Calculations on B6PAs3Sb2 [P3m1] with PET-OMat-S (machine-learned potential) yield a polycrystalline shear modulus in the Voigt-Reuss-Hill approximation of 100.4 GPa, a polycrystalline Young's modulus (Hill) of 234.5 GPa, an elastic stiffness constant C11 of 255.4 GPa, an elastic stiffness constant C12 of 56.43 GPa, an elastic stiffness constant C13 of 31.22 GPa and an elastic stiffness constant C33 of 313.6 GPa. Calculations on Cs5CuO2Te [P4/mmm] with PET-OMat-S (machine-learned potential) yield a polycrystalline shear modulus in the Voigt-Reuss-Hill approximation of 7.07 GPa, a polycrystalline Young's modulus (Hill) of 18.62 GPa, an elastic stiffness constant C11 of 28.83 GPa, an elastic stiffness constant C12 of 8.27 GPa, an elastic stiffness constant C13 of 11.53 GPa and an elastic stiffness constant C33 of 32.17 GPa. With MACE-MPA-0 (machine-learned potential), we obtain for HfPS [No. 129] a polycrystalline shear modulus in the Voigt-Reuss-Hill approximation of 46.38 GPa, a polycrystalline Young's modulus (Hill) of 120.7 GPa, an elastic stiffness constant C11 of 163.4 GPa, an elastic stiffness constant C12 of 88.67 GPa, an elastic stiffness constant C13 of 72.45 GPa and an elastic stiffness constant C33 of 127.1 GPa. With DFT-PBEsol, we obtain for Li4Sr3SnGeN6 [Cm] a polycrystalline shear modulus in the Voigt-Reuss-Hill approximation of 47.65 GPa, a polycrystalline Young's modulus (Hill) of 119.7 GPa, a largest normal-mode wavenumber at the simulation cell's Brillouin-zone center of 727.0 1/cm, a Poisson's ratio (Voigt–Reuss–Hill average) of 0.256, a polycrystalline longitudinal elastic wave velocity vl of 5.598 km/s and a transverse acoustic velocity vT in polycrystalline form of 3.208 km/s. Calculations on ordered HfSi0.75Ge0.25 [No. 6] with PET-OMat-S (machine-learned potential) yield a polycrystalline shear modulus in the Voigt-Reuss-Hill approximation of 83.04 GPa, a polycrystalline Young's modulus (Hill) of 208.9 GPa, a largest normal-mode wavenumber at the simulation cell's Brillouin-zone center of 385.0 1/cm, a mixing energy relative to HfSi and HfGe in the Pnma structure of 7.636 meV/atom, a Poisson's ratio (Voigt–Reuss–Hill average) of 0.258 and a polycrystalline longitudinal elastic wave velocity vl of 4.962 km/s. With PET-MAD-S 1.6 (machine-learned potential), we obtain for ordered In0.8Al0.2Sb [No. 44] a polycrystalline shear modulus in the Voigt-Reuss-Hill approximation of 21.71 GPa, a polycrystalline Young's modulus (Hill) of 55.99 GPa, a Poisson's ratio (Voigt–Reuss–Hill average) of 0.289, an empirically estimated Vickers hardness of 3.279 GPa, a polycrystalline longitudinal elastic wave velocity vl of 3.689 km/s and a transverse acoustic velocity vT in polycrystalline form of 2.009 km/s. With SevenNet-l3i5 (machine-learned potential), we obtain for Ba2Al2O5 [No. 12] a polycrystalline shear modulus in the Voigt-Reuss-Hill approximation of 56.33 GPa, a polycrystalline Young's modulus (Hill) of 142.3 GPa, a Poisson's ratio (Voigt–Reuss–Hill average) of 0.263, a polycrystalline longitudinal elastic wave velocity vl of 5.816 km/s, a transverse acoustic velocity vT in polycrystalline form of 3.298 km/s and an elastic-constant Debye temperature TD of 447.1 K. Calculations on Sr2Au3Pb [No. 166] with PET-OMat-S (machine-learned potential) yield a polycrystalline shear modulus in the Voigt-Reuss-Hill approximation of 10.61 GPa, a polycrystalline Young's modulus (Hill) of 29.74 GPa, an elastic stiffness constant C11 of 69.23 GPa, an elastic stiffness constant C12 of 39.36 GPa, an elastic stiffness constant C13 of 46.62 GPa and an elastic stiffness constant C33 of 51.84 GPa. With PET-OMat-S (machine-learned potential), we obtain for Ti4CuC2Sb [No. 187] (remark: doubtful: the cell is unstable against strain in DFT) a polycrystalline shear modulus in the Voigt-Reuss-Hill approximation of 57.79 GPa, a polycrystalline Young's modulus (Hill) of 151.3 GPa, an elastic stiffness constant C11 of 228.6 GPa, an elastic stiffness constant C12 of 94.96 GPa, an elastic stiffness constant C13 of 89.16 GPa and an elastic stiffness constant C33 of 189.1 GPa. Calculations on Tl2NaInF6 [No. 87] with DFT-r2SCAN yield a polycrystalline shear modulus in the Voigt-Reuss-Hill approximation of 15.12 GPa, a polycrystalline Young's modulus (Hill) of 41.05 GPa, an elastic stiffness constant C11 of 75.37 GPa, an elastic stiffness constant C12 of 38.36 GPa and an elastic stiffness constant C13 of 31.51 GPa. With PET-OMAD-S (machine-learned potential), we obtain for ordered Ga0.4Al0.6P0.6Sb0.4 [No. 44] a polycrystalline shear modulus in the Voigt-Reuss-Hill approximation of 36.47 GPa, a polycrystalline Young's modulus (Hill) of 92.34 GPa, a Poisson's ratio (Voigt–Reuss–Hill average) of 0.266, an empirically estimated Vickers hardness of 5.507 GPa, a polycrystalline longitudinal elastic wave velocity vl of 5.375 km/s and a transverse acoustic velocity vT in polycrystalline form of 3.035 km/s. Calculations on ordered Sr0.75Ca0.25Br2 [No. 139] with DFT-PBEsol yield a polycrystalline shear modulus in the Voigt-Reuss-Hill approximation of 10.42 GPa, a polycrystalline Young's modulus (Hill) of 28.26 GPa, an elastic stiffness constant C11 of 66.97 GPa, an elastic stiffness constant C12 of 15.45 GPa and an elastic stiffness constant C13 of 15.37 GPa. With SevenNet-l3i5 (machine-learned potential), we obtain for Li5TlO4 [No. 10] a polycrystalline shear modulus in the Voigt-Reuss-Hill approximation of 40.91 GPa, a polycrystalline Young's modulus (Hill) of 103.5 GPa, a Poisson's ratio (Voigt–Reuss–Hill average) of 0.265, a polycrystalline longitudinal elastic wave velocity vl of 5.058 km/s, a transverse acoustic velocity vT in polycrystalline form of 2.859 km/s and an elastic-constant Debye temperature TD of 438.6 K. Calculations on Ir4Sn7Pb [No. 215] with PET-MAD-S 1.6 (machine-learned potential) yield a polycrystalline shear modulus in the Voigt-Reuss-Hill approximation of 33.40 GPa, a polycrystalline Young's modulus (Hill) of 90.59 GPa, a largest normal-mode wavenumber at the simulation cell's Brillouin-zone center of 174.9 1/cm, a mixing energy relative to IrSn2 and IrPb2 in the Fm-3m structure of 8.088 meV/atom, a Poisson's ratio (Voigt–Reuss–Hill average) of 0.356 and a polycrystalline longitudinal elastic wave velocity vl of 3.619 km/s. With PET-MAD-S 1.6 (machine-learned potential), we obtain for Sc4In2CN [No. 164] a polycrystalline shear modulus in the Voigt-Reuss-Hill approximation of 63.60 GPa, a polycrystalline Young's modulus (Hill) of 151.3 GPa, an elastic stiffness constant C11 of 170.8 GPa, an elastic stiffness constant C12 of 44.36 GPa, an elastic stiffness constant C13 of 29.64 GPa and an elastic stiffness constant C33 of 183.2 GPa. With DFT-PBEsol, we obtain for ordered In0.5Al0.5As0.25P0.75 [No. 115] a polycrystalline shear modulus in the Voigt-Reuss-Hill approximation of 36.94 GPa, a polycrystalline Young's modulus (Hill) of 94.80 GPa, an elastic stiffness constant C11 of 130.4 GPa, an elastic stiffness constant C12 of 32.47 GPa and an elastic stiffness constant C13 of 56.50 GPa. With PET-MAD-S 1.6 (machine-learned potential), we obtain for ordered KMgP0.5As0.5 [No. 99] a polycrystalline shear modulus in the Voigt-Reuss-Hill approximation of 21.96 GPa, a polycrystalline Young's modulus (Hill) of 53.19 GPa, an elastic stiffness constant C11 of 76.91 GPa, an elastic stiffness constant C12 of 5.65 GPa, an elastic stiffness constant C13 of 17.57 GPa and an elastic stiffness constant C33 of 44.88 GPa. With DFT-PBEsol, we obtain for RbCd4P2As [P4/mmm] a polycrystalline shear modulus in the Voigt-Reuss-Hill approximation of 12.69 GPa, a polycrystalline Young's modulus (Hill) of 33.47 GPa, an elastic stiffness constant C11 of 81.61 GPa, an elastic stiffness constant C12 of 15.23 GPa and an elastic stiffness constant C13 of 14.25 GPa. With DFT-PBEsol, we obtain for RbAgAsCl6 [No. 5] a polycrystalline shear modulus in the Voigt-Reuss-Hill approximation of 4.02 GPa, a polycrystalline Young's modulus (Hill) of 10.87 GPa, a Poisson's ratio (Voigt–Reuss–Hill average) of 0.351, a polycrystalline longitudinal elastic wave velocity vl of 2.453 km/s, a transverse acoustic velocity vT in polycrystalline form of 1.175 km/s and an elastic-constant Debye temperature TD of 125.9 K. With rVV10, we obtain for I8BrCl3 [No. 1] a polycrystalline shear modulus in the Voigt-Reuss-Hill approximation of 4.72 GPa, a polycrystalline Young's modulus (Hill) of 12.47 GPa, a largest normal-mode wavenumber at the simulation cell's Brillouin-zone center of 286.1 1/cm, a mixing energy relative to I2Br and I2Cl in the P1 structure of 3.994 meV/atom and a Poisson's ratio (Voigt–Reuss–Hill average) of 0.320. Calculations on TiNiCo5 [No. 123] with PET-OMat-S (machine-learned potential) yield a polycrystalline shear modulus in the Voigt-Reuss-Hill approximation of 42.01 GPa, a polycrystalline Young's modulus (Hill) of 115.9 GPa, an elastic stiffness constant C11 of 193.3 GPa, an elastic stiffness constant C12 of 167.3 GPa, an elastic stiffness constant C13 of 140.3 GPa and an elastic stiffness constant C33 of 175.0 GPa. Calculations on ordered Zn0.25Hg0.75S0.5Se0.5 [No. 5] with Stillinger-Weber (force field) yield a polycrystalline shear modulus in the Voigt-Reuss-Hill approximation of 23.82 GPa, a polycrystalline Young's modulus (Hill) of 63.62 GPa, a largest normal-mode wavenumber at the simulation cell's Brillouin-zone center of 409.2 1/cm, a mixing energy relative to Hg2SSe and Zn2SSe in the I-42d structure of 7.179 meV/atom, a Poisson's ratio (Voigt–Reuss–Hill average) of 0.335 and a polycrystalline longitudinal elastic wave velocity vl of 3.623 km/s. With PET-MAD-S 1.6 (machine-learned potential), we obtain for ordered K0.25Rb0.75MgBi [No. 107] a polycrystalline shear modulus in the Voigt-Reuss-Hill approximation of 13.60 GPa, a polycrystalline Young's modulus (Hill) of 33.37 GPa, a largest normal-mode wavenumber at the simulation cell's Brillouin-zone center of 255.2 1/cm, a mixing energy relative to RbMgBi and KMgBi in the P4/nmm structure of 1.440 meV/atom, a Poisson's ratio (Voigt–Reuss–Hill average) of 0.227 and a polycrystalline longitudinal elastic wave velocity vl of 2.823 km/s. With MACE-MPA-0 (machine-learned potential), we obtain for Be2GeTiP4 [No. 82] a polycrystalline shear modulus in the Voigt-Reuss-Hill approximation of 17.69 GPa, a polycrystalline Young's modulus (Hill) of 49.03 GPa, an elastic stiffness constant C11 of 81.05 GPa, an elastic stiffness constant C12 of 63.63 GPa, an elastic stiffness constant C13 of 66.65 GPa and an elastic stiffness constant C33 of 90.26 GPa.